[PBEsol] MoS5SeW2, 2D sheet, uniaxial strain of -0.5% parallel to the shortest primitive vector: calculated smallest direct gap = 1.781 eV